IrH(PF3)2* → Ir(PF3)2* + H* on Al/Ir-terminated IrAl(110) by harmonic transition-state theory on rev-vdW-DF2 (remark: this method missed its lab check on barriers) => log10(k1/s⁻¹), forward step, T = 200 °C 12.6, log10(k1/s⁻¹), forward step, T = 300 °C 12.7, log10(k1/s⁻¹), forward step, T = 400 °C 12.7, log10 of the reverse rate coefficient in s⁻¹ per surface site at 300 °C, for unit coverages of the reacting species 9.3
CH3C(C)C(CH)CH3* + O* → CH3C(C)C(C)CH3* + OH* step on the (10-11) surface of Ru by harmonic transition-state theory on RPBE//rev-vdW-DF2 => log10 of the forward rate constant in s⁻¹ at 200 °C, per site at unit coverages -0.5, log10 of the forward rate constant in s⁻¹ at 300 °C, per site at unit coverages 1.9, log10 of the forward rate constant in s⁻¹ at 400 °C, per site at unit coverages 3.7, log10 of the reverse rate coefficient in s⁻¹ per surface site at 300 °C, for unit coverages of the reacting species 2.7
the reaction SiI3N(C(CH3)(NCH3))(CH3)* → SiI2N(C(CH3)(NCH3))(CH3)* + I* on Co/Si-terminated CoSi(100) by harmonic transition-state theory on optB88-vdW//rev-vdW-DF2 (remark: the same calculation in rev-vdW-DF2 missed its lab check on barriers; a lower, chelated state may have been missed; the saddle is mainly another motion than the bond's breaking) => log10(k1/s⁻¹), forward step, T = 200 °C 13.0, log10(k1/s⁻¹), forward step, T = 300 °C 13.1, log10(k1/s⁻¹), forward step, T = 400 °C 13.1
Rh(211): cyclo[CH(O)CHCHCHCH]* → cyclo[CCH(O)CHCHCH]* + H* by harmonic transition-state theory on r2SCAN+rVV10//rev-vdW-DF2 (remark: the same calculation in rev-vdW-DF2 missed its lab check on barriers; the slab's lower magnetic state isn't used) => log10(k1/s⁻¹), forward step, T = 200 °C 8.9, log10(k1/s⁻¹), forward step, T = 300 °C 9.6, log10(k1/s⁻¹), forward step, T = 400 °C 10.1, log10 of the reverse rate coefficient in s⁻¹ per surface site at 300 °C, for unit coverages of the reacting species 7.2
CH3NCH(ads) → CH3NC(ads) + H(ads) on the Mo(111) surface by harmonic transition-state theory on r2SCAN+rVV10//rev-vdW-DF2 (remark: the same calculation in rev-vdW-DF2 missed its lab check on barriers) => log10(k1/s⁻¹), forward step, T = 200 °C 10.2, log10(k1/s⁻¹), forward step, T = 300 °C 10.7, log10(k1/s⁻¹), forward step, T = 400 °C 11.0, log10 of the reverse rate coefficient in s⁻¹ per surface site at 300 °C, for unit coverages of the reacting species 6.2
the reaction CH2C* → CH2* + C* on Ir(111) by harmonic transition-state theory on optB88-vdW//rev-vdW-DF2 (remark: the same calculation in rev-vdW-DF2 missed its lab check on barriers; further bonds break past the saddle) => log10(k1/s⁻¹), forward step, T = 200 °C -6.5, log10(k1/s⁻¹), forward step, T = 300 °C -3.0, log10(k1/s⁻¹), forward step, T = 400 °C -0.6, log10 of the reverse rate coefficient in s⁻¹ per surface site at 300 °C, for unit coverages of the reacting species 2.4
elementary step Mo(NH3)F4* → Mo(NH3)F3* + F* on β-Mo2N(001) (Mo/N termination) by harmonic transition-state theory on r2SCAN+rVV10//rev-vdW-DF2 (remark: the same calculation in rev-vdW-DF2 missed its lab check on barriers; may include the slab's own magnetism) => log10(k1/s⁻¹), forward step, T = 200 °C -2.3, log10(k1/s⁻¹), forward step, T = 300 °C 0.3, log10(k1/s⁻¹), forward step, T = 400 °C 2.2
Al(CH3CH(CH2)CH3)Br2* → AlBr2* + CH3CH(CH2)CH3* on the Al-terminated γ-TiAl(110) surface by harmonic transition-state theory on r2SCAN+rVV10//rev-vdW-DF2 (remark: the same calculation in rev-vdW-DF2 missed its lab check on barriers; the saddle has no imaginary mode on a rigid slab; the slab's lower magnetic state isn't used) => log10(k1/s⁻¹), forward step, T = 200 °C 8.8, log10(k1/s⁻¹), forward step, T = 300 °C 9.4, log10(k1/s⁻¹), forward step, T = 400 °C 9.8, log10 of the reverse rate coefficient in s⁻¹ per surface site at 300 °C, for unit coverages of the reacting species 11.6, log10 of the reaction probability per gas-surface collision at 300 °C 0.0
surface step Si3H8* + I* ⟶ SiH3SiH2SiH2* + HI* on TaSi2(10-12) terminated by Si by harmonic transition-state theory on optB88-vdW//rev-vdW-DF2 (remark: the same calculation in rev-vdW-DF2 missed its lab check on barriers; the surface itself rearranges; only an estimate, as no saddle converged) => log10 of the forward rate constant in s⁻¹ at 200 °C, per site at unit coverages 0.2, log10 of the forward rate constant in s⁻¹ at 300 °C, per site at unit coverages 2.2, log10 of the forward rate constant in s⁻¹ at 400 °C, per site at unit coverages 3.7
reaction C6H6* → cyclo[CCHCHCHCHCH]* + H* on Si-terminated tetragonal MoSi2(112) precovered with 16.9 Si per nm², surface cell area 1.24 nm² by harmonic transition-state theory on optB88-vdW//rev-vdW-DF2 (remark: the same calculation in rev-vdW-DF2 missed its lab check on clean surfaces' barriers; the surface itself rearranges; the layer rearranges into a lower form than its reference; the layer has a lower arrangement that the search missed; counts from the reactant's rearranged layer; the top may be too high, as its layer is in a higher form than the reactant's) => log10(k1/s⁻¹), forward step, T = 200 °C -2.7, log10(k1/s⁻¹), forward step, T = 300 °C -0.1, log10(k1/s⁻¹), forward step, T = 400 °C 1.7, log10 of the reverse rate coefficient in s⁻¹ per surface site at 300 °C, for unit coverages of the reacting species -8.5
dissociation of adsorbed AlBrCl2 into AlBrCl* and Cl* on Al-terminated Al3Ta(110) by harmonic transition-state theory on RPBE//rev-vdW-DF2 => log10(k1/s⁻¹), forward step, T = 200 °C 8.9, log10(k1/s⁻¹), forward step, T = 300 °C 9.6, log10(k1/s⁻¹), forward step, T = 400 °C 10.1, log10 of the reverse rate coefficient in s⁻¹ per surface site at 300 °C, for unit coverages of the reacting species 12.1, log10 of the reaction probability per gas-surface collision at 300 °C 0.0
the reaction CH3CCH* → CH2CCH* + H* on N/Ti-terminated TiN(100) by harmonic transition-state theory on r2SCAN+rVV10//rev-vdW-DF2 (remark: the same calculation in rev-vdW-DF2 missed its lab check on barriers) => log10(k1/s⁻¹), forward step, T = 200 °C 3.6, log10(k1/s⁻¹), forward step, T = 300 °C 5.3, log10(k1/s⁻¹), forward step, T = 400 °C 6.6, log10 of the reverse rate coefficient in s⁻¹ per surface site at 300 °C, for unit coverages of the reacting species 2.8, log10 of the reaction probability per gas-surface collision at 300 °C -5.7
the reaction O2* → 2 O* on Ru/Si-terminated CsCl-type RuSi(110) by harmonic transition-state theory on optB88-vdW//rev-vdW-DF2 (remark: the same calculation in rev-vdW-DF2 missed its lab check on barriers; it probably has a faster way to split; no saddle was found on the path) => log10(k1/s⁻¹), forward step, T = 200 °C 13.0, log10(k1/s⁻¹), forward step, T = 300 °C 13.1, log10(k1/s⁻¹), forward step, T = 400 °C 13.1, log10 of the reverse rate coefficient in s⁻¹ per surface site at 300 °C, for unit coverages of the reacting species -19.3, log10 of the reaction probability per gas-surface collision at 300 °C 0.0
the reaction CH2CH* → CH2* + CH* on Al/Sc-terminated Al3Sc(111) by harmonic transition-state theory on rev-vdW-DF2 (remark: this method missed its lab check on barriers) => log10(k1/s⁻¹), forward step, T = 200 °C 3.4, log10(k1/s⁻¹), forward step, T = 300 °C 5.1, log10(k1/s⁻¹), forward step, T = 400 °C 6.3, log10 of the reverse rate coefficient in s⁻¹ per surface site at 300 °C, for unit coverages of the reacting species 1.9
the reaction Ni(tmeda)Cl2* + Al* → Ni(tmeda)Cl* + AlCl* on Al/Ni-terminated NiAl(110), tmeda: tetramethylethylenediamine by harmonic transition-state theory on optB88-vdW//rev-vdW-DF2 (remark: the same calculation in rev-vdW-DF2 missed its lab check on barriers) => log10 of the forward rate constant in s⁻¹ at 200 °C, per site at unit coverages 11.5, log10 of the forward rate constant in s⁻¹ at 300 °C, per site at unit coverages 11.7, log10 of the forward rate constant in s⁻¹ at 400 °C, per site at unit coverages 11.9, log10 of the reverse rate coefficient in s⁻¹ per surface site at 300 °C, for unit coverages of the reacting species -5.3
CH2CC* → CH2* + C2* on the N-terminated ε-TaN(10-11) surface by harmonic transition-state theory on RPBE//rev-vdW-DF2 => log10(k1/s⁻¹), forward step, T = 200 °C -1.7, log10(k1/s⁻¹), forward step, T = 300 °C 0.9, log10(k1/s⁻¹), forward step, T = 400 °C 2.8, log10 of the reverse rate coefficient in s⁻¹ per surface site at 300 °C, for unit coverages of the reacting species 0.9
dissociation of adsorbed SiH2OCH(CH3)2 into adsorbed SiHOCH(CH3)2 and adsorbed H on the Si-terminated (021) surface of C49-TiSi2 (indexed with a < c < b) by harmonic transition-state theory on RPBE//rev-vdW-DF2 => log10(k1/s⁻¹), forward step, T = 200 °C 7.8, log10(k1/s⁻¹), forward step, T = 300 °C 8.7, log10(k1/s⁻¹), forward step, T = 400 °C 9.3
reaction Rh(acac)2* + H* → Rh(acac)* + Hacac* on Al/Rh-terminated RhAl(110), Hacac: acetylacetone (enol), acac: acetylacetonate by harmonic transition-state theory on r2SCAN+rVV10//rev-vdW-DF2 (remark: the same calculation in rev-vdW-DF2 missed its lab check on barriers; the barrier may be far too high, as the path may not begin at the reactant's lowest pose; only an estimate, as no saddle converged) => log10 of the forward rate constant in s⁻¹ at 200 °C, per site at unit coverages -6.4, log10 of the forward rate constant in s⁻¹ at 300 °C, per site at unit coverages -2.9, log10 of the forward rate constant in s⁻¹ at 400 °C, per site at unit coverages -0.5, log10 of the reverse rate coefficient in s⁻¹ per surface site at 300 °C, for unit coverages of the reacting species 1.7